Computed values

compound  symmetry  functional  result
CuBiCs2Br6  Fm-3m  r²SCAN + SOC  spin-splitting energy ΔE (VB) 0.00 meV; linear-in-k valence-band spin-splitting parameter 0.00 eV Å; conduction-band spin splitting Δc 0.00 meV; coefficient α of the linear-in-k spin splitting in the conduction band 0.00 eV Å
La3PbO6  R-3  r²SCAN + SOC  spin-splitting energy ΔE (VB) 0.00 meV; linear-in-k valence-band spin-splitting parameter 0.00 eV Å; conduction-band spin splitting Δc 0.00 meV; coefficient α of the linear-in-k spin splitting in the conduction band 0.00 eV Å
C34H28N6O2  P-1  r²SCAN + SOC  spin-splitting energy ΔE (VB) 0.00 meV; linear-in-k valence-band spin-splitting parameter 0.00 eV Å; conduction-band spin splitting Δc 0.00 meV; coefficient α of the linear-in-k spin splitting in the conduction band 0.00 eV Å
MoAgTlO4  P21/m  r²SCAN + SOC  spin-splitting energy ΔE (VB) 0.00 meV; linear-in-k valence-band spin-splitting parameter 0.00 eV Å; conduction-band spin splitting Δc 0.00 meV; coefficient α of the linear-in-k spin splitting in the conduction band 0.00 eV Å
Rb3TaO8  I-42m  r²SCAN + SOC  spin-splitting energy ΔE (VB) 0.00 meV; conduction-band spin splitting Δc 0.00 meV
CuCaN  P42/mmc  r²SCAN + SOC  spin-splitting energy ΔE (VB) 0.00 meV; linear-in-k valence-band spin-splitting parameter 0.00 eV Å; conduction-band spin splitting Δc 0.00 meV; coefficient α of the linear-in-k spin splitting in the conduction band 0.00 eV Å
BiCa2Ba2SbO  I4mm  r²SCAN + SOC  spin-splitting energy ΔE (VB) 0.00 meV; linear-in-k valence-band spin-splitting parameter 0.10 eV Å; conduction-band spin splitting Δc 0.00 meV; coefficient α of the linear-in-k spin splitting in the conduction band 0.09 eV Å
Ca2GeTe4  Pnma  r²SCAN + SOC  spin-splitting energy ΔE (VB) 0.00 meV; linear-in-k valence-band spin-splitting parameter 0.00 eV Å; conduction-band spin splitting Δc 0.00 meV; coefficient α of the linear-in-k spin splitting in the conduction band 0.00 eV Å
Sn3Co2S3  R-3  r²SCAN + SOC  spin-splitting energy ΔE (VB) 0.00 meV; linear-in-k valence-band spin-splitting parameter 0.00 eV Å; conduction-band spin splitting Δc 0.00 meV; coefficient α of the linear-in-k spin splitting in the conduction band 0.00 eV Å
KSnF5  C2/c  r²SCAN + SOC  spin-splitting energy ΔE (VB) 0.00 meV; linear-in-k valence-band spin-splitting parameter 0.00 eV Å; conduction-band spin splitting Δc 0.00 meV; coefficient α of the linear-in-k spin splitting in the conduction band 0.00 eV Å
C4H6O3  P21/c  r²SCAN + SOC  spin-splitting energy ΔE (VB) 0.00 meV; linear-in-k valence-band spin-splitting parameter 0.00 eV Å; conduction-band spin splitting Δc 0.00 meV; coefficient α of the linear-in-k spin splitting in the conduction band 0.00 eV Å
BiFrSe2  R-3m  r²SCAN + SOC  spin-splitting energy ΔE (VB) 0.00 meV; linear-in-k valence-band spin-splitting parameter 0.00 eV Å; conduction-band spin splitting Δc 0.00 meV; coefficient α of the linear-in-k spin splitting in the conduction band 0.00 eV Å
AuYCaTe3  P21/m  r²SCAN + SOC  spin-splitting energy ΔE (VB) 0.00 meV; linear-in-k valence-band spin-splitting parameter 0.00 eV Å; conduction-band spin splitting Δc 0.00 meV; coefficient α of the linear-in-k spin splitting in the conduction band 0.00 eV Å
VK3O3Se  P21/m  r²SCAN + SOC  spin-splitting energy ΔE (VB) 0.00 meV; linear-in-k valence-band spin-splitting parameter 0.00 eV Å; conduction-band spin splitting Δc 0.00 meV; coefficient α of the linear-in-k spin splitting in the conduction band 0.00 eV Å
ZrYF7  P21  r²SCAN + SOC  spin-splitting energy ΔE (VB) 1 meV; conduction-band spin splitting Δc 4 meV
parafransoletite (Ca3Be2(HPO4)2(PO4)2·4H2O)  -  r²SCAN + SOC  spin-splitting energy ΔE (VB) 0.00 meV; linear-in-k valence-band spin-splitting parameter 0.00 eV Å; conduction-band spin splitting Δc 0.00 meV; coefficient α of the linear-in-k spin splitting in the conduction band 0.00 eV Å